* SrMg5Sn3 (P4/mmm): r2SCAN meta-GGA highest zone-centre line's slope with pressure 8.40 cm⁻¹ per GPa, highest zone-centre line's Grüneisen parameter 1.31, highest Raman-active line's slope with pressure 7.86 cm⁻¹ per GPa, least Grüneisen parameter of a zone-centre line above 50 cm⁻¹ 1.11, bulk modulus under hydrostatic pressure 42 GPa, highest vibration at Γ, without the longitudinal shift 271 cm⁻¹
* RbBOF2 (Cmc21): r2SCAN meta-GGA highest zone-centre line's slope with pressure 2.94 cm⁻¹ per GPa, highest zone-centre line's Grüneisen parameter 0.08, highest Raman-active line's slope with pressure 2.94 cm⁻¹ per GPa, least Grüneisen parameter of a zone-centre line above 50 cm⁻¹ 0.07, bulk modulus under hydrostatic pressure 31 GPa, highest vibration at Γ, without the longitudinal shift 1182 cm⁻¹